Computed values

Crystal	Case	Method	Remark	Result
Ni3Be on amorphous Al2O3	-	r2SCAN meta-GGA	a learned potential made the glass	metal work function after separation from the dielectric 4.448 eV; unrelaxed work of adhesion 1.880 J/m2
Sc3Si/a-ZrO2 interface	-	r2SCAN meta-GGA	a learned potential made the glass; this method failed a lab check: effective work function on HfO₂	EWF 3.576 eV
Zr/a-ZrO2 interface	-	r2SCAN with HSE06 band edges	a learned potential made the glass; doubtful	hole injection barrier 4.251 eV
largely disordered W3Y/a-Al2O3 interface, with 4.5 interfacial O atoms per nm²	-	r2SCAN with HSE06 band edges	a learned potential made the glass; doubtful	hole injection barrier 4.524 eV
Pnma Li3PO4(100) on P3121 BaZnO2(0001)	-	r2SCAN+rVV10 with HSE06 band edges	-	band offset VBM(Li3PO4) − VBM(BaZnO2) -1.68 eV; band offset CBM(Li3PO4) − CBM(BaZnO2) 2.31 eV
CoSi in contact with diamond (110)	-	r2SCAN with HSE06 band edges	this method failed its lab check	electron injection barrier 4.26 eV; hole injection barrier 1.04 eV
Ti3In/a-HfSiO4 interface	-	r2SCAN meta-GGA	a learned potential made the glass; this method failed a lab check: effective work function on HfO₂	EWF 4.021 eV
Pt3Lu/a-Al2O3 interface	-	r2SCAN with HSE06 band edges	a learned potential made the glass; doubtful	hole injection barrier 3.729 eV
InxAl1−xN (x = 0.125)/AlxGa1−xN (x = 0.75), pseudomorphic on AlN(0001)	-	HSE06 with spin–orbit coupling	this method failed a lab check: barrier for holes	band offset VBM(In0.125Al0.875N) − VBM(Al0.75Ga0.25N) 0.213 eV
Ca4P2O (001) (I4/mmm) with a Ba2ZnSb2 (010) (Ibam) overlayer	-	r2SCAN+rVV10	-	W_sep 0.55 J/m2; shortest distance across the interface 3.27 angstrom; interface dipole -0.06 eV
Li in contact with Ge (111)	-	r2SCAN meta-GGA	-	interfacial energy -1.50 J/m2
Er5Ga3 in contact with 6H-SiC (0001)	-	r2SCAN meta-GGA	-	interfacial energy 1.08 J/m2
substitutional P on the Si site at the TiN(111)/4H-SiC(0001) interface	0.76×10¹⁴ cm⁻²	r2SCAN meta-GGA	the reference site may not be converged; an idealized interface; this method failed its lab check on Si and Ge	dopant energy at the interface minus that in bulk 4H-SiC -0.85 eV
Ba4Ta2O9 (0001) (P6_3/m) with a BaCO3 (001) (Pnma) overlayer	-	r2SCAN+rVV10	-	W_sep 1.21 J/m2; shortest distance across the interface 2.57 angstrom; interface dipole 0.06 eV
Au (100) (Fm-3m) with a CaZrO3 (010) (Pnma) overlayer	-	r2SCAN+rVV10	it rests on a soft mode; an idealized interface; this method failed its lab check	ion-relaxed inverse interfacial capacitance Ci⁻¹ 0.3 m²/F; excess equivalent oxide thickness Δteq with ions relaxed in the field 0.1 angstrom
PrMg2 (111) (Fd-3m) on MgV2O6 (201) (C2/m)	-	r2SCAN+rVV10 with HSE06 band edges	this method failed a lab check: a barrier's change between two metals on one substrate; 4f levels left out	electron injection barrier 0.41 eV; hole injection barrier 3.57 eV
R-3m Bi4Se3(0001) on Pnma YScO3(110)	-	r2SCAN+rVV10 with HSE06 band edges	this method failed a lab check: a barrier's change between two metals on one substrate	electron injection barrier 4.01 eV; hole injection barrier 2.29 eV
Si (110) (Fd-3m) with a MgB2 (10-11) (P6/mmm) overlayer	-	r2SCAN+rVV10	-	shortest distance across the interface 2.03 angstrom; interface dipole -1.22 eV
HfSe3/SnS2 van der Waals heterostructure	-	r2SCAN+rVV10	-	binding energy between the layers 14.48 meV Å⁻²; vdW gap width 3.461 angstrom; interface dipole -0.08 eV
Re3B in contact with InP (001)	-	r2SCAN meta-GGA	-	interfacial energy 1.31 J/m2
Ir3Si4 (100) (Pnma) with a Ti2N (210) (P4_2/mnm) overlayer	-	r2SCAN+rVV10	-	W_sep 4.03 J/m2; shortest distance across the interface 2.41 angstrom; work function difference (Ti2N minus Ir3Si4) -0.50 eV
TaPd2 on AlN(10-10)	-	r2SCAN meta-GGA	-	interfacial energy 2.52 J/m2
Pb (111)/PbWO4 (101) (scheelite type) interface	-	r2SCAN+rVV10	-	interfacial spacing d 2.87 angstrom
Ta (110)/CoSi2 (111) (fluorite type) interface	-	r2SCAN+rVV10	-	interfacial spacing d 2.01 angstrom